[ωB97M-V/SMD//B3LYP-D4 with no outer waters] [Hf(C6H5O3)(OH)(H2O)4]²⁺ in aqueous solution, pentagonal bipyramidal, singlet, ligand bound by 1 carbonyl O and 1 phenolic O; ligand, in any protonation state: maltolate: E_HOMO = -8.937 eV, E(LUMO) (may correspond to a diffuse state) = 0.120 eV, solvation energy ΔE_solv in implicit solvent = -832.1 kJ mol⁻¹, magnitude of the dipole moment with the center of mass as origin = 13.35 D